Formula & Symmetry & Case & Method & Result \\
\hline
Rh$_{4}$GaAl$_{3}$ & P4/mmm & - & HSE06 & mean density of states in a window of roughly ±0.4 eV centred on E$_{F}$ 0.216 states/eV per atom \\
ScHCl & R-3m & W substituting for Sc, 1 in 8 & r²SCAN & mean density of states in a window of roughly ±0.4 eV centred on E$_{F}$ 0.325 states/eV per atom \\
Ta2TiSiC4 & P3m1 & - & HSE06 & mean density of states in a window of roughly ±0.4 eV centred on E$_{F}$ 0.306 states/eV per atom \\
InAl3N3As & Pm & Se substituting for As, 1 in 4 & GGA-PBEsol & mean density of states in a window of roughly ±0.4 eV centred on E$_{F}$ 0.104 states/eV per atom \\
TaPd$_{7}$ & C2/m & - & r2SCAN+SOC & mean density of states in a window of roughly ±0.4 eV centred on E$_{F}$ 0.541 states/eV per atom \\
Mn3Co2IrSi6 & C2/m & - & LDA & mean density of states in a window of roughly ±0.4 eV centred on E$_{F}$ 0.419 states/eV per atom \\
Fe3Ir & Fm-3m & neutral Fe vacancy (next to 8 Fe), 32-atom cell & GGA-PBEsol & mean density of states in a window of roughly ±0.4 eV centred on E$_{F}$ 0.919 states/eV per atom; DOS spin polarization near E$_{F}$ 0.48 %; net spin magnetic moment per cell 67.17 μ_B; maximum atom-resolved spin moment 2.780 μ_B \\
La$_{2}$Ni$_{4}$GeP$_{3}$ & Cmm2 & Sb atom occupying a P lattice site (site 3 of 3), 1 in 9 & r²SCAN & mean density of states in a window of roughly ±0.4 eV centred on E$_{F}$ 0.462 states/eV per atom \\